DFT results

rev-vdW-DF2 predicts that the band of the O-H stretch of OH bonded to Al and Si (mixed with the O-H stretch of weakly hydrogen-bonded OH bonded to Si; one mode per cell) at the reacting site after the step O-SiMe3* + Al2Me6 → O-Al2Me5* + SiMe4 (earlier: SiMe3(NMe2) binds at O-H and loses NMe2 as HNMe2) on α-cristobalite SiO2(101) with 4.9 single silanols per nm² (1.6 nm² cell) (remark: such values missed their lab check in r2SCAN+rVV10; the product may have lower forms) has a harmonic wavenumber of 3593 cm-1.